* acidic hydrolytic cleavage of the Ge-Ge linkage in the Ge cluster model GeH(GeH3)2-GeH3 with aqueous H3O⁺, with 3 extra water molecules treated explicitly, 1 mol L⁻¹ etchant, via a dissociative pathway: PBE0-D3(BJ)/SMD//B3LYP-D4 (remark: this method missed its lab check; ωB97M-V's barriers for Ge and SiGe are far above those from measured etch rates) free energy of activation ΔG_act (25 °C, max. rise from reactants or any prior minimum) 187.3 kJ mol⁻¹, log10 of the Eyring rate constant per bond (s⁻¹) at 25 °C and 1 M etchant -20.0
* MoO2Cl2 adsorbed on fluorinated bixbyite In2O3(111), with 10.1 F per nm², coverage 0.56 per nm², reacted: MoO2FCl2 (with F from the surface, on F and In): RPBE-D3//r2SCAN+rVV10 (remark: not checked against measurements; one of several forms of this termination; other products may be lower) reactive adsorption energy from the gas (negative if exothermic) -1.15 eV
* zinc-blende ZnS(110) with 1 ML of H2S (one per surface Zn), one-third dissociated into SH and H, band of the bend of SH bonded to Hf and Zn (the 3rd highest in wavenumber of 4 such; one mode per cell) at the reacting site after the step S-H* + HfCl4 → S-HfCl3* + HCl, in-plane cell area of 1.2 nm²: rev-vdW-DF2 (remark: not checked against measurements; the product may have lower forms) integrated IR absorption intensity per cell, polarised along the surface normal 0.2 km/mol
* Ge dangling bond backed by two Si and one Ge near the interface of SiO2 on relaxed Si0.25Ge0.75(001), 0.9 Å into the Si0.25Ge0.75 from interface 1, total charge 0, reaction: Ge-H + H2O → Ge-OH + H2: RPBE (remark: one path at one site in one model; an end point may not be fully relaxed; the products have a lower arrangement; not checked against measurements) reverse reaction barrier 0.74 eV
* amorphous HfO2 with 6.7 F atoms/nm², surface Hf atom (bonded to 5 F and O, and to O of the adsorbate; 1.8 Å below the adsorbate-free surface's top heavy atom) beside intact adsorbed H2O2, surface concentration Γ = 0.84 nm⁻²: PBEsol ΔSCF on r2SCAN+rVV10 geometries (remark: its lab check passed, but had no case like this; one small patch, and a learned potential made the glass; the surface is metastable, as it has a lower form; a bond of the surface opens; less sure for a transition metal in a compound) ΔBE(Hf 4f7/2) vs. the substrate peak 1.34 eV
* amorphous Ga-Zn oxide (Ga:Zn = 1:5), Zn atom (bonded to 3 O and 1 H; to 4 O without the defect; 1.71 Å from the defect) at an O vacancy holding two H (charge 0; as two H on metals; the missing O was bonded to 4 Zn; nearest metals Zn at 2.0 Å, Zn at 2.1 Å, Zn at 2.4 Å, Zn at 2.8 Å and Zn at 2.9 Å): HSE06 on r2SCAN geometries (remark: such values missed their lab check; a learned potential made the glass; includes a lasting rearrangement of the glass) ⁶⁷Zn C_Q 28.8 MHz
* dimerized Ge(100)-(2×1) with one terminal Ge-Br bond per dimer atom, etch step (*Ge)GeBr3 + HCl(g) → *GeH + GeBr3Cl(g) (HCl breaking the last Ge-Ge back bond; once the site has reacted with 2 Br2), simulation cell of 1.28 nm²: HSE06-D3(BJ)//r2SCAN+rVV10 (remark: includes the strain of a crowded layer; its k-points omit Γ, so the gap may be too wide) theoretical band gap of the thin slab before the reaction step, including surface states 1.46 eV, E_HOMO − E_vac of the slab before reaction -6.50 eV, lowest unoccupied level of the slab relative to the vacuum level before reaction -5.04 eV
* zinc(II) oxide (ZnO) (P63mc, #186), hexagonal wurtzite, tensile loading parallel to [2-1-13], cell otherwise free to deform: r2SCAN meta-GGA true stress at 1% elongation 1.18 GPa, true stress at 2.5% elongation 2.95 GPa, true stress at 5% elongation 5.97 GPa, true stress at 7.5% elongation 9.03 GPa, true stress at 10% elongation 12.1 GPa, true stress at 12.5% elongation 15.0 GPa
* NbCl5 adsorbed on silicon-terminated NbSi2(10-12) after deposition of 13.7 at./nm² of silicon, in-plane cell area 1.53 nm²: RPBE//rev-vdW-DF2 (remark: the same calculation in rev-vdW-DF2 missed its lab check on clean surfaces; a ligand has nearly left the adsorbed molecule; the layer has a lower arrangement that the search missed) binding energy to the surface (negative if bound) -0.41 eV
* the gas-phase ligand exchange Rh(Me-amd)(CO)2 + BH3 → RhH(CO)2 + BH2N(C(CH3)(NCH3))(CH3), Me-amd: N,N'-dimethylacetamidinate: ωB97X-D3(BJ) ΔS_rxn at 298 K and 1 bar 41.8 J/(mol K)
* a 2-atom Pt cluster on θ-TaN(0001), with a full layer of NH in the places of the next N, lowest form found, unreacted with the surface: r2SCAN+rVV10 (remark: this method missed its lab check; rests on an intact structure that is metastable against reacting with the surface; the program warned about an electronic state; the slab's magnetism may be an artefact; an idealized termination) E_b = [n E_adatom/slab − E_cluster/slab − (n − 1) E_slab]/n 0.91 eV, ΔE for detaching one adatom to infinite separation on the surface 1.81 eV, energy per metal atom referenced to the bulk phase of the metal 3.21 eV, E_b/n relative to isolated gas-phase atoms (positive = bound) 2.90 eV
* HZO (HfZrO4) (Pc, #7), defect pair of lanthanum substituting for zirconium and an oxygen vacancy defect, at an O site coordinated by 1 Hf and 2 Zr (mean distance 2.11 Å), magnetic moment 1 μB in charge state -2 and 0 μB in charge state -3: DD-r2SCAN (remark: one charge is never the lowest (negative U)) (3−/2−) thermodynamic transition level above the valence band edge 5.65 eV, (3−/2−) thermodynamic transition level below the conduction band edge 0.68 eV
* the reaction H2O2* → 2 OH* on Mo(110) precovered with 10.7 O per nm², 1.12 nm² cell: RPBE//rev-vdW-DF2 (remark: not checked against measurements; an adsorbed state may be short-lived; the layer has a lower arrangement that the search missed) ΔE_rxn (species adsorbed separately) -4.68 eV
* amorphous In-Zn oxide (In:Zn = 1:5), Zn atom (bonded to 3 O; to 4 O without the defect; 1.84 Å from the defect) at an O vacancy (charge 0; the missing O was bonded to 4 Zn; nearest metals Zn at 1.6 Å, Zn at 1.7 Å, Zn at 1.8 Å, Zn at 2.5 Å and In at 3.0 Å): r2SCAN meta-GGA (remark: such values missed their lab check; a learned potential made the glass; it may ionize in a larger cell; the sign means little, as η is near 1) ⁶⁷Zn C_Q -19.1 MHz, η_Q 0.93
* protolytic elimination of HI from Ta(OH)3I2 + H2O to form Ta(OH)4I in the gas phase: CCSD(T)//ωB97X-D3(BJ) (remark: the same calculation in ωB97M-V missed its lab check on transition metals' reaction enthalpies) molar reaction enthalpy Δ_rH at T = 298 K -2.8 kJ mol⁻¹
* α-Al2O3 (R-3c), interstitial Ni, charge +2, spin 1, about S6 symmetry, nucleus: Ni with 6 O at 1.97 Å and 2 Al at 2.24 Å, part of the defect and with the most spin: HSE06 hybrid DFT (remark: transition-metal guests' couplings missed their lab check; much of the isotropic part may be the PAW potential's error; the orbital term is left out, and may be large) principal component of A(⁶¹Ni) with the smallest absolute value 69.4 MHz, ⁶¹Ni principal hyperfine coupling constant of intermediate magnitude 69.4 MHz, principal component of A(⁶¹Ni) with the largest absolute value 85.4 MHz, ⁶¹Ni core-polarisation contact hyperfine term 78.0 MHz